{"compound": "4H-Ag (0001) surface", "space_group": "P6₃/mmc, no. 194", "system": "7.2 Å thick film", "method": "MEAM (force field)", "surface energy [J/m²]": 0.83, "measured": "Ag (Fm-3m): mean surface energy 1.14 J/m² (crystal-vapour)"}
{"compound": "ZrTaC₂ (110) surface", "space_group": "P4/mmm, no. 123", "system": "6.9 Å thick film", "method": "PBE", "surface energy [J/m²]": 1.44}
{"compound": "TiNbRu2", "space_group": "P4/mmm", "system": "(110) surface, 4.3 Å film", "method": "PBE", "remark": "doubtful: it includes the strain energy of another functional's geometry", "surface energy [J/m²]": 2.13}
{"compound": "ordered Ta₀.₅Nb₀.₅N (100) surface", "space_group": "Imm2, no. 44", "system": "5.8 Å thick film", "method": "LDA", "remark": "doubtful: it includes the strain energy of another functional's geometry", "surface energy [J/m²]": 3.91}
{"compound": "BaIn₄ (100) surface", "space_group": "I4/mmm, no. 139", "system": "7.4 Å thick film", "method": "PBE", "remark": "doubtful: it includes the strain energy of another functional's geometry", "surface energy [J/m²]": 0.42}
{"compound": "NiAl3", "space_group": "C2/m", "system": "(010) surface, 5.6 Å film", "method": "LDA", "surface energy [J/m²]": 1.44}
{"compound": "IrMn (110) surface", "space_group": "P4/mmm, no. 123", "system": "3.7 Å thick film", "method": "MACE-MPA-0 (machine-learned potential)", "surface energy [J/m²]": 2.34}
{"compound": "loellingite FeAs₂ (010) surface", "system": "14.7 Å thick film", "method": "PET-OMat-S+D3(BJ) (machine-learned potential)", "surface energy [J/m²]": 1.75}
{"compound": "ordered Ga₀.₅Al₀.₅As (11-20) surface", "space_group": "P3m1, no. 156", "system": "6.1 Å thick film", "method": "MACE-MPA-0+D3(BJ) (machine-learned potential)", "surface energy [J/m²]": 0.79}
{"compound": "ordered Sn₀.₅Si₀.₅O₂ (010) surface", "space_group": "Cmmm, no. 65", "system": "12.9 Å thick film", "method": "PBE", "remark": "doubtful: it includes the strain energy of another functional's geometry", "surface energy [J/m²]": 1.04}
{"compound": "Pt₂CuAl₆ (10-10) surface", "space_group": "P-3m1, no. 164", "system": "10.8 Å thick film", "method": "PBEsol", "remark": "doubtful: it includes the strain energy of another functional's geometry", "surface energy [J/m²]": 1.70}
{"compound": "Zn5S3Se2", "space_group": "R3m", "system": "(11-20) surface, 5.9 Å film", "method": "PET-MAD-S 1.6 (machine-learned potential)", "surface energy [J/m²]": 0.50}
{"compound": "chalcopyrite CdGeP2", "space_group": "I-42d", "system": "(110) surface, 10.1 Å film", "method": "PBE", "remark": "doubtful: it includes the strain energy of another functional's geometry", "surface energy [J/m²]": 0.58}
{"compound": "BiNbTe₄ (110) surface", "space_group": "Imma, no. 74", "system": "8.5 Å thick film", "method": "SevenNet-l3i5+D3(BJ) (machine-learned potential)", "surface energy [J/m²]": 0.33}
{"compound": "Fe₃Ni (110) surface", "space_group": "Fm-3m, no. 225", "system": "7.9 Å thick film", "method": "MEAM (force field)", "surface energy [J/m²]": 2.21}
{"compound": "PbCdTe₂ (10-10) surface", "space_group": "R-3m, no. 166", "system": "7.8 Å thick film", "method": "LDA", "remark": "doubtful: it includes the strain energy of another functional's geometry", "surface energy [J/m²]": 0.41}
{"compound": "WRuO4", "space_group": "P-421m", "system": "(100) surface, 9.5 Å film", "method": "r2SCAN", "remark": "doubtful: it includes the strain energy of another functional's geometry", "surface energy [J/m²]": 1.45}
{"compound": "B2 MgAg (110) surface", "system": "9.3 Å thick film", "method": "PBEsol+D3", "remark": "doubtful: it includes the strain energy of another functional's geometry", "surface energy [J/m²]": 1.38}
{"compound": "PtPdSi₂ (010) surface", "space_group": "P2₁/m, no. 11", "system": "5.4 Å thick film", "method": "PET-OMAD-S (machine-learned potential)", "surface energy [J/m²]": 1.60}
{"compound": "HfTiO4", "space_group": "P21/m", "system": "(010) surface, 5.5 Å film", "method": "PBE", "remark": "doubtful: the cell's symmetry or starting geometry may have kept it from a lower structure", "surface energy [J/m²]": 0.91}
{"compound": "marcasite-type OsP₂ (010) surface", "system": "8.8 Å thick film", "method": "r2SCAN", "surface energy [J/m²]": 2.01}
{"compound": "AuAl (010) surface", "space_group": "P2₁/m, no. 11", "system": "5.2 Å thick film", "method": "PBE", "surface energy [J/m²]": 0.95}
{"compound": "TaW₂MoN₄ (11-20) surface", "space_group": "P3m1, no. 156", "system": "4.3 Å thick film", "method": "r2SCAN", "remark": "doubtful: it includes the strain energy of another functional's geometry", "surface energy [J/m²]": 2.66}
{"compound": "ordered Sn₀.₅Ge₀.₅S (010) surface", "space_group": "Cm, no. 8", "system": "5.8 Å thick film", "method": "PET-OMat-S (machine-learned potential)", "surface energy [J/m²]": 0.31}
{"compound": "ordered Mg₀.₂₅Zn₀.₇₅O (010) surface", "space_group": "Amm2, no. 38", "system": "7.8 Å thick film", "method": "PET-OMAD-S (machine-learned potential)", "surface energy [J/m²]": 2.81}
{"compound": "BaFe₂S₃ (110) surface", "space_group": "Cmcm, no. 63", "system": "13.2 Å thick film", "method": "PBEsol", "remark": "doubtful", "surface energy [J/m²]": 0.41}
{"compound": "ordered Sc₀.₅In₀.₅N (11-20) surface", "space_group": "R-3m, no. 166", "system": "8.2 Å thick film", "method": "PET-OMat-S (machine-learned potential)", "surface energy [J/m²]": 1.92}
{"compound": "ordered Mg₀.₅Cd₀.₅Se (11-20) surface", "space_group": "P3m1, no. 156", "system": "6.4 Å thick film", "method": "PBEsol", "surface energy [J/m²]": 0.41}
{"compound": "ThCr2Si2-type BaRh2As2", "space_group": "I4/mmm", "system": "(101) surface, 11.5 Å film", "method": "MACE-MPA-0 (machine-learned potential)", "surface energy [J/m²]": 0.73}
{"compound": "MnP-type PdGe (010) surface", "space_group": "Pnma, no. 62", "system": "3.6 Å thick film", "method": "r2SCAN+rVV10", "remark": "doubtful: it includes the strain energy of another functional's geometry", "surface energy [J/m²]": 1.22}
{"compound": "KLaTiO₄ (100) surface", "space_group": "P4/nmm, no. 129", "system": "3.8 Å thick film", "method": "SevenNet-0 (machine-learned potential)", "surface energy [J/m²]": 0.60}
{"compound": "ordered Hf₀.₅Zr₀.₅O₂ (010) surface", "space_group": "Cmmm, no. 65", "system": "6.9 Å thick film", "method": "MACE-MPA-0 (machine-learned potential)", "surface energy [J/m²]": 0.64}